Relaxed structures from a DFT study of Ti on Co's site at the prismatic ⟨a⟩ edge dislocation in Co (P63/mmc)

They can include metastable forms and reference structures, such as a clean host or a free molecule. Learned potentials proposed many of the starting structures, and made any amorphous part.

The defect in the dipole's cell (Co647Ti, net moment 1068.4 μB), relaxed in RPBE with the first 420 atoms held:
648
Lattice="34.2018 0 0 1.196 26.1624 0 0 0 8.156" pbc="T T T"
Co 23.13 1.136 0.001
Co 25.724 1.114 0.001
Co 20.522 1.218 0.001
Co 28.325 1.156 0.001
Co 30.947 1.248 0.001
Co 17.907 1.325 0.001
Co 15.282 1.448 0.001
Co 33.582 1.363 0.001
Co 12.645 1.569 0.001
Co 10.004 1.654 0.001
Co 21.863 3.33 0.001
Co 24.433 3.286 0.001
Co 27.003 3.29 0.001
Co 29.584 3.343 0.001
Co 19.279 3.416 0.001
Co 32.184 3.433 0.001
Co 0.604 3.548 0.001
Co 16.681 3.523 0.001
Co 14.055 3.643 0.001
Co 3.256 3.677 0.001
Co 5.948 3.788 0.001
Co 8.689 3.794 0.001
Co 11.393 3.764 0.001
Co 20.625 5.539 0.001
Co 23.17 5.476 0.001
Co 25.712 5.454 0
Co 28.258 5.478 0
Co 30.814 5.542 0
Co 18.069 5.632 0.001
Co 33.387 5.639 0
Co 15.489 5.74 0.001
Co 1.791 5.756 0
Co 4.462 5.893 0
Co 12.86 5.859 0.001
Co 7.307 5.96 0.001
Co 10.089 5.976 0.001
Co 24.451 7.643 0
Co 26.961 7.641 0
Co 21.945 7.691 0.001
Co 29.471 7.686 0
Co 19.448 7.778 0.001
Co 31.973 7.774 0
Co 16.964 7.889 0.001
Co 34.456 7.896 0.001
Co 14.511 8.026 0.001
Co 2.693 8.055 0.001
Co 12.108 8.194 0.001
Co 5.075 8.252 0.001
Co 7.418 8.374 0.002
Co 9.756 8.363 0.001
Co 25.699 9.824 0
Co 28.177 9.848 0
Co 20.755 9.941 0.001
Co 23.222 9.857 0
Co 30.647 9.928 0
Co 33.101 10.05 0.001
Co 18.301 10.056 0.001
Co 1.332 10.203 0.001
Co 15.864 10.191 0.001
Co 13.442 10.341 0.001
Co 24.464 12.03 0
Co 26.921 12.021 0
Co 22.016 12.106 0.001
Co 29.372 12.085 0
Co 19.579 12.227 0.001
Co 31.811 12.207 0.001
Co 17.148 12.363 0.001
Co 25.688 14.207 0
Co 28.122 14.243 0
Co 23.255 14.27 0
Co 20.83 14.395 0.001
Co 30.55 14.361 0
Co 18.404 14.535 0.001
Co 24.494 16.426 0
Co 26.886 16.402 0
Co 29.284 16.504 0
Co 22.092 16.554 0.001
Co 19.679 16.699 0.001
Co 17.246 16.829 0.001
Co 23.391 18.729 0.001
Co 25.705 18.685 0
Co 28.006 18.699 0
Co 30.348 18.81 0.001
Co 21.021 18.854 0.001
Co 18.587 18.973 0.001
Co 22.736 20.983 0.001
Co 25.505 20.987 0.001
Co 28.481 20.964 0.001
Co 31.164 21.04 0.001
Co 20.099 21.076 0.001
Co 17.513 21.182 0.001
Co 24.211 23.03 0.001
Co 26.966 22.966 0.001
Co 21.553 23.127 0.001
Co 29.68 23.074 0.001
Co 18.925 23.246 0.001
Co 32.335 23.191 0.001
Co 16.319 23.366 0.001
Co 25.616 25.117 0.001
Co 28.252 25.14 0.001
Co 22.968 25.197 0.001
Co 30.901 25.236 0.001
Co 20.338 25.301 0.001
Co 17.711 25.425 0.001
Co 33.546 25.354 0.001
Co 15.089 25.548 0.001
Co 21.805 0.52 2.04
Co 24.421 0.459 2.04
Co 27.035 0.479 2.04
Co 19.189 0.621 2.04
Co 29.657 0.562 2.04
Co 16.566 0.744 2.04
Co 32.291 0.679 2.04
Co 13.939 0.867 2.04
Co 11.309 0.97 2.04
Co 23.138 2.623 2.04
Co 25.718 2.604 2.04
Co 28.304 2.644 2.04
Co 20.552 2.698 2.04
Co 30.901 2.732 2.04
Co 17.96 2.802 2.04
Co 33.513 2.845 2.04
Co 15.352 2.922 2.04
Co 1.942 2.969 2.04
Co 12.724 3.042 2.04
Co 4.597 3.087 2.04
Co 10.064 3.137 2.04
Co 7.308 3.195 2.04
Co 21.884 4.802 2.04
Co 24.435 4.759 2.039
Co 26.988 4.764 2.04
Co 29.547 4.817 2.04
Co 19.329 4.884 2.04
Co 32.116 4.905 2.04
Co 0.498 5.011 2.04
Co 16.766 4.986 2.04
Co 3.113 5.12 2.04
Co 14.178 5.092 2.04
Co 5.794 5.2 2.04
Co 8.76 5.176 2.04
Co 11.54 5.184 2.04
Co 23.183 6.936 2.039
Co 25.704 6.915 2.039
Co 28.227 6.94 2.039
Co 20.671 6.998 2.04
Co 30.746 7.003 2.039
Co 18.172 7.089 2.04
Co 33.251 7.098 2.04
Co 1.523 7.213 2.04
Co 15.695 7.195 2.04
Co 3.937 7.349 2.04
Co 13.263 7.314 2.04
Co 10.896 7.438 2.04
Co 6.281 7.463 2.041
Co 8.582 7.479 2.041
Co 21.96 9.141 2.04
Co 24.448 9.093 2.039
Co 26.944 9.091 2.039
Co 29.437 9.137 2.039
Co 19.489 9.227 2.04
Co 31.914 9.225 2.04
Co 17.037 9.339 2.04
Co 34.367 9.346 2.04
Co 2.593 9.495 2.04
Co 14.605 9.47 2.04
Co 12.192 9.616 2.04
Co 23.212 11.297 2.04
Co 25.688 11.263 2.039
Co 28.169 11.288 2.039
Co 20.752 11.383 2.04
Co 30.635 11.369 2.039
Co 18.31 11.501 2.04
Co 33.081 11.494 2.04
Co 15.879 11.634 2.04
Co 26.918 13.445 2.039
Co 21.997 13.539 2.04
Co 24.45 13.456 2.039
Co 29.378 13.515 2.039
Co 31.818 13.644 2.04
Co 19.564 13.668 2.04
Co 17.136 13.806 2.04
Co 25.687 15.6 2.039
Co 28.112 15.644 2.039
Co 23.259 15.68 2.039
Co 20.842 15.829 2.04
Co 30.534 15.785 2.04
Co 18.42 15.979 2.04
Co 24.53 17.805 2.039
Co 26.868 17.79 2.039
Co 29.211 17.906 2.04
Co 22.177 17.977 2.04
Co 19.773 18.144 2.04
Co 24.181 20.189 2.04
Co 26.966 20.205 2.04
Co 21.416 20.31 2.04
Co 29.812 20.266 2.04
Co 18.789 20.428 2.04
Co 22.882 22.404 2.04
Co 25.585 22.369 2.04
Co 28.327 22.375 2.04
Co 20.222 22.526 2.04
Co 31.02 22.483 2.04
Co 17.597 22.646 2.04
Co 24.272 24.513 2.04
Co 26.94 24.482 2.04
Co 21.631 24.599 2.04
Co 29.596 24.552 2.04
Co 18.995 24.721 2.04
Co 32.25 24.669 2.04
Co 16.37 24.843 2.04
Co 23.13 1.136 4.079
Co 25.724 1.114 4.079
Co 20.522 1.218 4.079
Co 28.325 1.156 4.079
Co 30.947 1.248 4.079
Co 17.907 1.325 4.079
Co 15.282 1.448 4.079
Co 33.582 1.363 4.079
Co 12.645 1.569 4.079
Co 10.004 1.654 4.079
Co 21.863 3.33 4.079
Co 24.433 3.286 4.079
Co 27.003 3.29 4.079
Co 29.584 3.343 4.079
Co 19.279 3.416 4.079
Co 32.184 3.433 4.079
Co 0.604 3.548 4.078
Co 16.681 3.523 4.079
Co 14.055 3.643 4.079
Co 3.256 3.677 4.079
Co 5.948 3.788 4.079
Co 8.689 3.794 4.079
Co 11.393 3.764 4.079
Co 20.625 5.539 4.079
Co 23.17 5.476 4.079
Co 25.712 5.454 4.078
Co 28.258 5.478 4.078
Co 30.814 5.542 4.078
Co 18.069 5.632 4.079
Co 33.387 5.639 4.078
Co 15.489 5.74 4.079
Co 1.791 5.756 4.078
Co 4.462 5.893 4.078
Co 12.86 5.859 4.079
Co 7.307 5.96 4.079
Co 10.089 5.976 4.079
Co 24.451 7.643 4.078
Co 26.961 7.641 4.078
Co 21.945 7.691 4.079
Co 29.471 7.686 4.078
Co 19.448 7.778 4.079
Co 31.973 7.774 4.078
Co 16.964 7.889 4.079
Co 34.456 7.897 4.079
Co 14.511 8.026 4.079
Co 2.693 8.055 4.079
Co 12.108 8.194 4.079
Co 5.075 8.252 4.079
Co 7.418 8.374 4.08
Co 9.756 8.363 4.079
Co 25.699 9.824 4.078
Co 28.177 9.848 4.078
Co 20.755 9.941 4.079
Co 23.222 9.857 4.078
Co 30.647 9.928 4.078
Co 33.101 10.05 4.079
Co 18.301 10.056 4.079
Co 1.332 10.203 4.079
Co 15.864 10.191 4.079
Co 13.442 10.341 4.079
Co 24.464 12.03 4.078
Co 26.921 12.021 4.078
Co 22.016 12.106 4.079
Co 29.372 12.085 4.078
Co 19.579 12.227 4.079
Co 31.811 12.207 4.079
Co 17.148 12.363 4.079
Co 25.688 14.207 4.078
Co 28.122 14.243 4.078
Co 23.255 14.27 4.078
Co 20.83 14.395 4.079
Co 30.55 14.361 4.078
Co 18.404 14.535 4.079
Co 24.494 16.426 4.078
Co 26.886 16.402 4.078
Co 29.284 16.504 4.078
Co 22.092 16.554 4.079
Co 19.679 16.699 4.079
Co 17.246 16.829 4.079
Co 23.391 18.729 4.079
Co 25.705 18.685 4.078
Co 28.006 18.699 4.078
Co 30.348 18.81 4.079
Co 21.021 18.854 4.079
Co 18.587 18.973 4.079
Co 22.736 20.983 4.079
Co 25.505 20.987 4.079
Co 28.481 20.964 4.079
Co 31.164 21.04 4.079
Co 20.099 21.076 4.079
Co 17.513 21.182 4.079
Co 24.211 23.03 4.079
Co 26.966 22.966 4.079
Co 21.553 23.127 4.079
Co 29.68 23.074 4.079
Co 18.925 23.246 4.079
Co 32.335 23.191 4.079
Co 16.319 23.366 4.079
Co 25.616 25.117 4.079
Co 28.252 25.14 4.079
Co 22.968 25.197 4.079
Co 30.901 25.236 4.079
Co 20.338 25.301 4.079
Co 17.711 25.425 4.079
Co 33.546 25.354 4.079
Co 15.089 25.548 4.079
Co 21.805 0.52 6.118
Co 24.421 0.459 6.118
Co 27.035 0.479 6.118
Co 19.189 0.621 6.118
Co 29.657 0.562 6.118
Co 16.566 0.744 6.118
Co 32.291 0.679 6.118
Co 13.939 0.867 6.118
Co 11.309 0.97 6.118
Co 23.138 2.623 6.118
Co 25.718 2.604 6.118
Co 28.304 2.644 6.118
Co 20.552 2.698 6.118
Co 30.901 2.732 6.118
Co 17.96 2.802 6.118
Co 33.513 2.845 6.118
Co 15.352 2.922 6.118
Co 1.942 2.969 6.118
Co 12.724 3.042 6.118
Co 4.597 3.087 6.118
Co 10.064 3.137 6.118
Co 7.308 3.195 6.118
Co 21.884 4.802 6.118
Co 24.435 4.759 6.117
Co 26.988 4.764 6.118
Co 29.547 4.817 6.118
Co 19.329 4.884 6.118
Co 32.116 4.905 6.118
Co 0.498 5.011 6.118
Co 16.766 4.986 6.118
Co 3.113 5.12 6.118
Co 14.178 5.092 6.118
Co 5.794 5.2 6.118
Co 8.76 5.176 6.118
Co 11.54 5.184 6.118
Co 23.183 6.936 6.117
Co 25.704 6.915 6.117
Co 28.227 6.94 6.117
Co 20.671 6.998 6.118
Co 30.746 7.003 6.117
Co 18.172 7.089 6.118
Co 33.251 7.098 6.118
Co 1.523 7.213 6.118
Co 15.695 7.195 6.118
Co 3.937 7.349 6.118
Co 13.263 7.314 6.118
Co 10.896 7.438 6.118
Co 6.281 7.463 6.119
Co 8.582 7.479 6.119
Co 21.96 9.141 6.118
Co 24.448 9.093 6.117
Co 26.944 9.091 6.117
Co 29.437 9.137 6.117
Co 19.489 9.227 6.118
Co 31.914 9.225 6.118
Co 17.037 9.339 6.118
Co 34.367 9.346 6.118
Co 2.593 9.495 6.118
Co 14.605 9.47 6.118
Co 12.192 9.616 6.118
Co 23.212 11.297 6.118
Co 25.688 11.263 6.117
Co 28.169 11.288 6.117
Co 20.752 11.383 6.118
Co 30.635 11.369 6.117
Co 18.31 11.501 6.118
Co 33.081 11.494 6.118
Co 15.879 11.634 6.118
Co 26.918 13.445 6.117
Co 21.997 13.539 6.118
Co 24.45 13.456 6.117
Co 29.378 13.515 6.117
Co 31.818 13.644 6.118
Co 19.564 13.668 6.118
Co 17.136 13.806 6.118
Co 25.687 15.6 6.117
Co 28.112 15.644 6.117
Co 23.259 15.68 6.117
Co 20.842 15.829 6.118
Co 30.534 15.785 6.118
Co 18.42 15.979 6.118
Co 24.53 17.805 6.117
Co 26.868 17.79 6.117
Co 29.211 17.906 6.117
Co 22.177 17.977 6.118
Co 19.773 18.144 6.118
Co 24.181 20.189 6.118
Co 26.966 20.205 6.118
Co 21.416 20.31 6.118
Co 29.812 20.266 6.118
Co 18.789 20.428 6.118
Co 22.882 22.404 6.118
Co 25.585 22.369 6.118
Co 28.327 22.375 6.118
Co 20.222 22.526 6.118
Co 31.02 22.483 6.118
Co 17.597 22.646 6.118
Co 24.272 24.513 6.118
Co 26.94 24.482 6.118
Co 21.631 24.599 6.118
Co 29.596 24.552 6.118
Co 18.995 24.721 6.118
Co 32.25 24.669 6.118
Co 16.37 24.843 6.118
Co 2.027 1.49 0.001
Co 4.681 1.608 0.001
Co 7.336 1.679 0.001
Co 3.75 10.371 0.002
Co 6.171 10.514 0.002
Co 11.025 10.486 0.002
Co 8.598 10.562 0.002
Co 34.24 12.359 0.001
Co 2.465 12.515 0.001
Co 14.72 12.501 0.001
Co 4.904 12.64 0.001
Co 12.286 12.629 0.001
Co 7.365 12.711 0.004
Co 9.834 12.705 0.001
Co 32.974 14.515 0.001
Co 1.203 14.666 0.001
Co 15.973 14.668 0.001
Co 3.65 14.793 0.004
Co 13.53 14.786 0.001
Co 6.112 14.863 0.002
Co 8.595 14.89 0.002
Co 11.068 14.872 0.004
Co 31.691 16.664 0.001
Co 34.119 16.813 0.001
Co 2.372 16.937 0.004
Co 14.793 16.94 0.001
Co 7.337 17.042 0.048
Co 12.319 17.027 0.004
Co 32.757 18.947 0.002
Co 1.024 19.063 0.001
Co 16.112 19.08 0.002
Co 3.521 19.162 0.002
Co 6.023 19.238 0.05
Co 11.111 19.234 0.002
Co 13.617 19.17 0.001
Co 8.607 19.264 0.049
Co 33.776 21.15 0.001
Co 2.154 21.26 0.003
Co 14.954 21.285 0.001
Co 4.718 21.352 0.002
Co 9.858 21.414 0.003
Co 12.405 21.369 0.003
Co 34.961 23.318 0.001
Co 3.37 23.434 0.002
Co 5.975 23.513 0.003
Co 11.147 23.548 0.002
Co 13.731 23.472 0.001
Co 8.56 23.555 0.003
Co 1.983 25.484 0.002
Co 4.621 25.598 0.001
Co 12.475 25.649 0.002
Co 7.243 25.682 0
Co 9.856 25.704 0.001
Co 0.73 0.807 2.04
Co 3.377 0.924 2.04
Co 6.025 1.021 2.04
Co 8.661 1.047 2.04
Co 5.001 9.654 2.04
Co 9.791 9.739 2.04
Co 7.399 9.759 2.041
Co 1.309 11.643 2.04
Co 3.732 11.795 2.04
Co 13.454 11.774 2.04
Co 6.16 11.915 2.041
Co 11.03 11.895 2.04
Co 8.596 11.955 2.041
Co 34.245 13.8 2.04
Co 14.705 13.942 2.04
Co 2.471 13.952 2.04
Co 4.908 14.07 2.04
Co 7.362 14.14 2.04
Co 9.822 14.131 2.04
Co 12.268 14.062 2.04
Co 32.951 15.955 2.04
Co 1.182 16.108 2.04
Co 15.982 16.112 2.04
Co 3.635 16.234 2.041
Co 13.529 16.226 2.04
Co 6.092 16.304 2.04
Co 8.597 16.331 2.04
Co 11.06 16.31 2.04
Co 31.589 18.102 2.04
Co 17.32 18.279 2.04
Co 34.024 18.262 2.04
Co 2.3 18.386 2.041
Co 14.838 18.389 2.04
Co 4.794 18.467 2.04
Co 7.32 18.524 2.041
Co 9.847 18.514 2.04
Co 12.344 18.475 2.04
Co 32.484 20.404 2.04
Co 16.212 20.536 2.04
Co 35.088 20.522 2.041
Co 3.462 20.62 2.04
Co 13.659 20.628 2.04
Co 6.019 20.704 2.04
Co 8.57 20.728 2.04
Co 11.112 20.69 2.04
Co 33.671 22.612 2.04
Co 2.09 22.729 2.04
Co 4.689 22.825 2.04
Co 12.419 22.838 2.04
Co 15.001 22.752 2.04
Co 7.276 22.872 2.04
Co 9.851 22.885 2.04
Co 34.895 24.798 2.04
Co 3.327 24.917 2.04
Co 5.953 25.006 2.04
Co 11.15 25.033 2.04
Co 13.758 24.951 2.04
Co 8.554 25.05 2.04
Co 7.337 17.042 4.032
Co 6.023 19.238 4.031
Co 8.607 19.264 4.031
Co 2.027 1.49 4.079
Co 4.681 1.608 4.079
Co 7.336 1.679 4.079
Co 3.75 10.371 4.079
Co 6.171 10.514 4.08
Co 11.026 10.486 4.079
Co 8.598 10.562 4.08
Co 34.24 12.359 4.079
Co 2.465 12.515 4.079
Co 14.72 12.501 4.079
Co 4.904 12.64 4.08
Co 12.286 12.629 4.079
Co 7.365 12.711 4.077
Co 9.834 12.705 4.08
Co 32.974 14.515 4.079
Co 1.203 14.666 4.08
Co 15.973 14.668 4.079
Co 3.65 14.794 4.077
Co 13.53 14.786 4.08
Co 6.112 14.863 4.079
Co 8.595 14.89 4.079
Co 11.068 14.872 4.077
Co 31.691 16.664 4.079
Co 34.119 16.813 4.079
Co 2.372 16.937 4.077
Co 14.793 16.94 4.079
Co 4.858 17.033 4.1
Co 12.319 17.027 4.077
Co 9.819 17.081 4.099
Co 32.757 18.947 4.079
Co 1.024 19.063 4.079
Co 16.112 19.08 4.079
Co 3.522 19.162 4.079
Co 11.111 19.234 4.079
Co 13.617 19.17 4.079
Co 33.776 21.15 4.079
Co 2.154 21.26 4.078
Co 14.954 21.285 4.079
Co 4.718 21.352 4.079
Co 7.291 21.378 4.1
Co 9.858 21.414 4.078
Co 12.405 21.369 4.077
Co 34.961 23.318 4.079
Co 3.37 23.434 4.079
Co 5.975 23.513 4.077
Co 11.147 23.548 4.079
Co 13.731 23.472 4.079
Co 8.56 23.555 4.077
Co 1.983 25.484 4.079
Co 4.621 25.598 4.079
Co 12.475 25.649 4.078
Co 7.243 25.682 4.08
Co 9.856 25.704 4.079
Co 0.729 0.808 6.118
Co 3.376 0.926 6.118
Co 6.025 1.022 6.118
Co 8.662 1.049 6.118
Co 5 9.652 6.118
Co 9.791 9.738 6.118
Co 7.399 9.757 6.119
Co 1.308 11.643 6.118
Co 3.731 11.793 6.118
Co 13.455 11.773 6.118
Co 6.16 11.912 6.118
Co 11.031 11.892 6.118
Co 8.597 11.951 6.118
Co 34.244 13.799 6.118
Co 14.706 13.942 6.118
Co 2.47 13.951 6.118
Co 4.906 14.066 6.118
Co 7.363 14.125 6.118
Co 9.824 14.126 6.118
Co 12.269 14.06 6.118
Co 32.95 15.955 6.118
Co 1.178 16.108 6.118
Co 15.983 16.112 6.118
Co 3.626 16.229 6.118
Co 13.532 16.226 6.118
Co 6.089 16.27 6.118
Co 8.6 16.297 6.118
Co 11.07 16.306 6.118
Co 31.588 18.102 6.118
Co 17.321 18.279 6.118
Co 34.02 18.262 6.118
Co 2.292 18.388 6.118
Co 14.842 18.389 6.118
Co 4.762 18.48 6.118
Ti 7.319 18.533 6.118
Co 9.878 18.528 6.118
Co 12.352 18.477 6.118
Co 32.482 20.403 6.118
Co 16.213 20.536 6.118
Co 35.085 20.523 6.119
Co 3.448 20.628 6.118
Co 13.662 20.63 6.118
Co 5.987 20.728 6.118
Co 11.126 20.698 6.118
Co 8.602 20.753 6.118
Co 33.67 22.613 6.118
Co 2.085 22.732 6.118
Co 4.681 22.832 6.118
Co 12.424 22.841 6.118
Co 15.002 22.753 6.118
Co 7.276 22.884 6.118
Co 9.857 22.892 6.118
Co 34.894 24.8 6.118
Co 3.324 24.92 6.118
Co 5.951 25.009 6.118
Co 11.152 25.037 6.118
Co 13.758 24.952 6.118
Co 8.556 25.053 6.118
Co 4.858 17.033 8.137
Co 9.819 17.081 8.137
Co 7.291 21.378 8.137

The defect in the perfect supercell (Co255Ti, net moment 419 μB), relaxed in RPBE with the first 38 atoms held:
256
Lattice="20.1267 0 0 10.0633 17.4302 0 0 0 8.156" pbc="T T T"
Co 10.063 1.453 0
Co 10.063 5.81 0
Co 8.805 7.989 0
Co 11.321 7.989 0
Co 15.095 10.168 0
Co 25.159 10.168 0
Co 18.869 12.346 0
Co 21.385 12.346 0
Co 20.127 14.525 0
Co 10.063 2.905 2.039
Co 10.063 7.263 2.039
Co 6.29 9.441 2.039
Co 13.837 9.441 2.039
Co 17.611 11.62 2.039
Co 20.127 11.62 2.039
Co 22.643 11.62 2.039
Co 18.869 13.799 2.039
Co 21.385 13.799 2.039
Co 20.127 15.978 2.039
Co 10.063 1.453 4.078
Co 10.063 5.81 4.078
Co 8.805 7.989 4.078
Co 11.321 7.989 4.078
Co 15.095 10.168 4.078
Co 25.159 10.168 4.078
Co 18.869 12.346 4.078
Co 21.385 12.346 4.078
Co 20.127 14.525 4.078
Co 10.063 2.905 6.117
Co 10.063 7.263 6.117
Co 6.29 9.441 6.117
Co 13.837 9.441 6.117
Co 17.611 11.62 6.117
Co 20.127 11.62 6.117
Co 22.643 11.62 6.117
Co 18.869 13.799 6.117
Co 21.385 13.799 6.117
Co 20.127 15.978 6.117
Co 17.564 1.448 0
Co 7.555 1.454 -0.001
Co 12.574 1.455 0
Co 15.083 1.453 -0.001
Ti 20.129 1.454 0
Co 3.785 3.637 -0.001
Co 6.295 3.633 -0.001
Co 8.808 3.633 0
Co 11.322 3.634 0
Co 13.836 3.634 0
Co 16.346 3.638 -0.001
Co 18.851 3.678 -0.001
Co 5.035 5.813 -0.001
Co 7.55 5.811 0
Co 12.579 5.812 0
Co 15.094 5.814 0
Co 17.607 5.825 0
Co 20.128 5.829 0
Co 6.292 7.99 0
Co 13.837 7.99 0
Co 16.351 7.996 0
Co 18.87 7.997 0
Co 21.388 7.997 0
Co 23.906 7.995 0
Co 7.55 10.167 0
Co 10.065 10.167 0
Co 12.58 10.167 0
Co 17.611 10.17 0
Co 20.128 10.171 0
Co 22.645 10.171 0
Co 8.806 12.344 -0.001
Co 11.324 12.344 -0.001
Co 13.842 12.341 0
Co 16.356 12.346 0
Co 23.901 12.347 0
Co 26.416 12.341 0
Co 12.589 14.514 -0.001
Co 15.102 14.521 -0.001
Co 17.615 14.524 0
Co 22.642 14.525 0
Co 25.155 14.522 -0.001
Co 27.668 14.515 -0.001
Co 13.854 16.696 -0.001
Co 16.361 16.702 -0.001
Co 18.873 16.704 0
Co 21.385 16.705 0
Co 23.896 16.703 -0.001
Co 26.404 16.697 -0.001
Co 28.905 16.666 0
Co 3.784 0.719 2.039
Co 6.294 0.723 2.038
Co 8.805 0.725 2.039
Co 11.318 0.726 2.039
Co 13.829 0.725 2.038
Co 16.338 0.72 2.039
Co 2.498 2.895 2.017
Co 5.026 2.902 2.041
Co 7.545 2.904 2.039
Co 12.578 2.905 2.039
Co 15.096 2.903 2.041
Co 17.624 2.895 2.018
Co 3.769 5.08 2.04
Co 6.286 5.082 2.038
Co 8.803 5.083 2.039
Co 11.319 5.084 2.039
Co 13.836 5.083 2.038
Co 16.353 5.081 2.041
Co 18.865 5.096 2.04
Co 21.384 5.096 2.039
Co 5.03 7.261 2.038
Co 7.545 7.261 2.039
Co 12.578 7.262 2.039
Co 15.093 7.261 2.039
Co 17.607 7.267 2.039
Co 20.125 7.27 2.041
Co 22.642 7.267 2.038
Co 8.804 9.44 2.039
Co 11.32 9.441 2.039
Co 16.351 9.442 2.04
Co 18.867 9.444 2.039
Co 21.384 9.444 2.039
Co 23.9 9.442 2.039
Co 7.547 11.62 2.038
Co 10.062 11.62 2.038
Co 12.577 11.619 2.039
Co 15.095 11.618 2.039
Co 25.156 11.617 2.039
Co 8.804 13.801 2.04
Co 11.319 13.801 2.041
Co 13.839 13.793 2.039
Co 16.354 13.795 2.039
Co 23.897 13.796 2.039
Co 26.411 13.793 2.038
Co 10.061 15.994 2.018
Co 12.588 15.968 2.039
Co 15.101 15.972 2.041
Co 17.613 15.975 2.039
Co 22.639 15.976 2.039
Co 25.15 15.973 2.04
Co 27.661 15.968 2.039
Co 1.285 0.708 2.085
Co 18.838 0.709 2.084
Co 20.124 2.937 2.085
Co 2.533 1.46 4.077
Co 5.04 1.453 4.077
Co 7.552 1.454 4.078
Co 12.577 1.455 4.077
Co 15.09 1.454 4.077
Co 17.598 1.461 4.077
Co 20.128 1.453 4.076
Co 3.774 3.631 4.077
Co 6.292 3.632 4.077
Co 8.807 3.632 4.078
Co 11.323 3.633 4.078
Co 13.839 3.634 4.078
Co 16.356 3.632 4.077
Co 18.856 3.642 4.077
Co 21.401 3.642 4.077
Co 5.034 5.811 4.077
Co 7.548 5.811 4.078
Co 12.58 5.811 4.078
Co 15.096 5.812 4.078
Co 17.609 5.817 4.078
Co 20.128 5.813 4.077
Co 22.648 5.817 4.077
Co 6.291 7.99 4.078
Co 13.838 7.99 4.078
Co 16.352 7.993 4.078
Co 18.87 7.993 4.078
Co 21.387 7.993 4.078
Co 23.904 7.992 4.078
Co 7.549 10.169 4.078
Co 10.065 10.168 4.078
Co 12.58 10.168 4.078
Co 17.612 10.169 4.078
Co 20.129 10.169 4.078
Co 22.645 10.17 4.078
Co 8.808 12.347 4.077
Co 11.323 12.346 4.078
Co 13.84 12.344 4.078
Co 16.355 12.346 4.078
Co 23.902 12.347 4.078
Co 26.417 12.344 4.077
Co 10.066 14.527 4.077
Co 12.585 14.52 4.077
Co 15.099 14.524 4.078
Co 17.614 14.525 4.078
Co 22.644 14.526 4.078
Co 25.159 14.524 4.077
Co 27.673 14.52 4.078
Co 11.325 16.687 4.077
Co 13.841 16.703 4.077
Co 16.358 16.704 4.078
Co 18.872 16.704 4.078
Co 21.386 16.705 4.078
Co 23.9 16.705 4.077
Co 26.417 16.704 4.077
Co 28.933 16.688 4.078
Co 1.284 0.708 6.069
Co 3.784 0.719 6.115
Co 6.293 0.724 6.116
Co 8.805 0.725 6.116
Co 11.318 0.726 6.116
Co 13.829 0.725 6.117
Co 16.338 0.72 6.115
Co 18.839 0.709 6.071
Co 2.498 2.894 6.136
Co 5.026 2.902 6.114
Co 7.545 2.904 6.117
Co 12.578 2.905 6.117
Co 15.096 2.903 6.114
Co 17.624 2.895 6.136
Co 20.124 2.936 6.069
Co 3.769 5.08 6.114
Co 6.286 5.081 6.117
Co 8.803 5.083 6.117
Co 11.319 5.083 6.117
Co 13.836 5.083 6.117
Co 16.353 5.081 6.114
Co 18.865 5.096 6.116
Co 21.384 5.096 6.115
Co 5.03 7.26 6.117
Co 7.545 7.261 6.117
Co 12.578 7.262 6.117
Co 15.093 7.261 6.117
Co 17.607 7.267 6.117
Co 20.125 7.27 6.115
Co 22.642 7.267 6.117
Co 8.804 9.44 6.117
Co 11.32 9.441 6.117
Co 16.351 9.443 6.116
Co 18.867 9.444 6.117
Co 21.384 9.444 6.117
Co 23.899 9.441 6.116
Co 7.546 11.62 6.117
Co 10.061 11.62 6.117
Co 12.577 11.619 6.117
Co 15.095 11.618 6.116
Co 25.156 11.617 6.116
Co 8.804 13.801 6.114
Co 11.319 13.801 6.114
Co 13.839 13.793 6.117
Co 16.354 13.796 6.117
Co 23.897 13.796 6.117
Co 26.41 13.793 6.116
Co 10.061 15.993 6.136
Co 12.588 15.967 6.115
Co 15.101 15.972 6.115
Co 17.613 15.975 6.116
Co 22.638 15.976 6.117
Co 25.149 15.973 6.114
Co 27.661 15.969 6.115
Co 2.566 1.447 8.154
Co 5.047 1.452 8.155
Co 21.405 3.678 8.154
Co 22.65 5.824 8.155
Co 10.066 14.515 8.155
Co 11.353 16.665 8.155
